Simulation summary

[DFT (PBEsol)] VSi2 (P6222), randomly distributed O interstitials, 12.2 defects per 100 lattice sites, initialized ferromagnetically (remark: the interstitials may not be on their most stable site): average magnitude of the atomic magnetic moments = 0.00 μ_B, largest local magnetic moment magnitude = 0.53 μ_B
[DFT (PBEsol)] amorphous InGaZnO4 surface with 6.9 OH groups per nm², band of the O-H stretch of OH bonded to two Zn (one mode per cell) at the reacting site before the step O-H* + AlMe3 → O-AlMe2* + CH4, cell covering 1.2 square nanometres (remark: not checked against measurements; one small patch, and a learned potential made the glass): integrated IR absorption intensity per cell, polarised along the surface normal = 15 km/mol
[PBEsol on r2SCAN geometries] extra Ge atom in amorphous sp²-bonded BN, charge state 0, averaged over cells (remark: not checked against measurements; the glass is a bond-switching model; the guest binds to a flaw of the glass in some cells; a lower path may be missing; the glass settles at the lowest site, which raises the barrier; may be too low, as a lower state was found): E_m for migration 10 Å away from the lowest-energy site = 3.59 eV
[r2SCAN meta-GGA] TaN (P-6m2), (10-10) cleavage with P replacing N atoms at the fracture plane, WC-type structure, 2.95 P per nm² or 1 per 4 primitive surface cells, neutral cell, cleaved between planes 1.70 Å apart, N-terminated on one side and Ta-terminated on the other (remark: not checked against measurements; r2SCAN probably overstates the clean faces' magnetism; the clean faces are a reconstruction, which may need heat to form): change in relaxed ideal work of fracture per P atom (energy at the new surface minus that in the bulk, negative if embrittling) = -2.14 eV, relative change in relaxed W_sep vs. the pure crystal = -24.3 %, relaxed cleavage energy (sum over both faces) = 3.16 J m⁻²
[PBE0-D4//rev-vdW-DF2] gaseous Cd2(C7H14NS2)4 in the saturated vapor over solid Cd2(C7H14NS2)4 (C7H14NS2 has SMILES CC(C)N(C(=S)[S-])C(C)C), molecular crystal in the P21/c structure, primitive cell of 2 formula units (remark: the same calculation in rev-vdW-DF2 missed its lab check on differences between like compounds; melting and decomposition are ignored; this method overstates metal-organics' vapor pressures, on average over tenfold): gas-phase mole fraction at the 1 Torr saturation temperature = 7.9e-05
[r2SCAN+rVV10] β-Si3N4(10-10) with surface densities of 4.5 nm⁻² for NH2 and 4.5 nm⁻² for NH, band of the scissor of NH2 bonded to Si (the lower in wavenumber of 2 such; one mode per cell) at the reacting site after the step N-H* + Hf(NMe2)4 → N-Hf(NMe2)3* + HNMe2, cell covering 1.3 square nanometres (remark: not checked against measurements; the product may have lower forms): integrated IR absorption intensity per cell, polarised along the surface normal = 15 km/mol
[r2SCAN ΔSCF on r2SCAN+rVV10 geometries] OH/H-terminated Ge(100)-(2×1) (one of each per dimer, all OH on the same side of the dimer row), N atom (in C8H25HfN4; bonded to 2 C and Hf, and to Ge of the surface) of reacted Hf(NMe2)4 (turned into C8H26HfN4O (with H2O from the slab, on Ge and O)), adsorbed at a surface density of 0.78 × 10¹⁴ per cm² (remark: not checked against measurements; other products may be lower): N 1s binding energy shift relative to N bonded to 2 C and one Hf in gas-phase TDMAH = 0.32 eV, initial-state (IS) shift of the N 1s core-electron binding energy from that of N attached to 2 C and Hf in gaseous Hf[N(CH₃)₂]₄ = 2.22 eV, ΔBE_final-state(N 1s) vs. N bonded to 2 C and Hf in Hf(NMe2)4(g) = -1.90 eV
[transition-state theory on RPBE] a single Fe adatom at a close-packed step of Ni(100) (remark: the same calculation in r2SCAN+rVV10 missed its lab check on barriers): hop frequency per pathway for crossing the descending step at 25 °C = 6.4e-06 s⁻¹, hop frequency per pathway for crossing the descending step at 100 °C = 0.024 s⁻¹, hop frequency per pathway for crossing the descending step at 250 °C = 280 s⁻¹, hop frequency per pathway for crossing the descending step at 400 °C = 50000 s⁻¹
[LAK on r2SCAN geometries] a-InGaO (In:Ga = 3:1), O atom (bonded to 3 In at 2.09 to 2.15 Å), melt-quench model no. 5, without defects (remark: such values missed their lab check; a learned potential made the glass): NQCC C_Q for ¹⁷O = 4.47 MHz
[r2SCAN+rVV10] hydroxylated α-quartz SiO2(10-10) with 7.6 vicinal silanols nm⁻², etch step (*O)SiF3 + HF(g) + NH3(g) → *OH + NH3(g) + SiF4(g) (HF breaking the last Si-O back bond, with NH3 as the proton's relay; once the site has reacted with 2 HF), computational cell spanning 1.31 nm² in the surface plane (remark: not checked against measurements; a better way to the gas may need less): total desorption energy of the two gaseous products = 1.18 eV
[HSE06 on r2SCAN geometries] amorphous In-Ga-Zn-O (In:Ga:Zn = 2:1:2), O atom (bonded to 2 In, 1 Ga and 1 Zn; 3.06 Å from the defect) at an O vacancy holding one H (charge +1; as H on metal; the missing O was bonded to 1 In and 3 Zn; nearest metals Zn at 1.9 Å, Zn at 2.3 Å, Zn at 2.5 Å, In at 2.8 Å and Zn at 3.8 Å) (remark: such values missed their lab check; a learned potential made the glass): NQCC C_Q for ¹⁷O = -2.15 MHz
[LAK on r2SCAN geometries] amorphous In-Ga-Zn-O (In:Ga:Zn = 5:1:3), In atom (bonded to 5 O; to 6 O without the defect; 2.45 Å from the defect) at interstitial H (charge +1; as a hydroxyl; nearest metals In at 2.5 Å, Ga at 2.5 Å, Zn at 2.9 Å, In at 2.9 Å and In at 3.1 Å) (remark: such values missed their lab check, which had only other elements; a learned potential made the glass; includes a lasting rearrangement of the glass): ¹¹⁵In nuclear quadrupole coupling constant (C_Q) = 262 MHz